| Formula | Space group | System | Theory | Remark | Result | experiment |
|---|---|---|---|---|---|---|
| PdSn4 | Ccce, no. 68 | - | vdW-DF-cx | - | density of states within about 0.2 eV of the Fermi energy 0.315 states/eV per atom | - |
| Al2B3N4P | Cm, no. 8 | neutral V_N defect (next to 4 B), 30 atoms per supercell, pure elements as reference | DFT (PBE) | doubtful: it includes the strain energy of another functional's geometry | E_f 4.38 eV | - |
| hcp cadmium(0001) | - | 7.9 Å thick | DFT (LDA) | doubtful: the k-mesh, or the interpolation on it, may be too coarse | work function φ 4.16 eV | Cd (hcp (A3), P63/mmc): work function 4.04 eV (photoelectric) |
| ordered PtSeTe0.5S0.5 | Pm, no. 6 | - | PBE+D3(BJ) | - | theoretical density 9.589 g/cm3; avg. NN distance rNN 2.491 Å; average distance d_avg from Te to the 3 nearest atoms 2.657 Å; average distance d_avg from S to the 3 nearest atoms 2.421 Å | - |
| δ′-niobium nitride(10-10) | P6_3/mmc, no. 194 | 10.3 Å thick | DFT (PBEsol) | doubtful: it includes the strain energy of another functional's geometry | E_surf 2.64 J m⁻² | - |
| ordered AlP0.5Sb0.5(11-20) | P3m1, no. 156 | 6.1 Å thick | DFT (PBE) | - | E_vac − E_VBM 5.17 eV | - |
| VRuN | I-4m2, no. 119 | - | DFT (r2SCAN) | - | cell parameter a 4.026 Å; lattice parameter c 8.024 Å | - |
| ordered Ge0.5Si0.5C | P-4m2, no. 115 | Bi_Ge defect, site fraction 1/8 | DFT (LDA) | - | ΔE_sub 4.94 eV | - |
| YSc | P-6m2, no. 187 | - | DFT (PBEsol) | - | average volume per atom 27.3 Å3/atom | - |
| ScGaN2 | R-3m | (11-20) surface, 4.7 Å film | MACE-MPA-0 (machine-learned potential) | - | E_surf 2.02 J m⁻² | - |
| ordered Si0.25Ge0.75O2 | C2, no. 5 | - | revPBE | doubtful: it includes the strain energy of another functional's geometry | E_form -1.55 eV atom⁻¹ | - |
| wurtzite gallium phosphide | P6_3mc, no. 186 | - | DFT (PBE) | - | E_form -0.41 eV atom⁻¹ | GaP (sphalerite, F-43m): formation enthalpy -0.529 eV/atom (298 K, dissociation pressure) |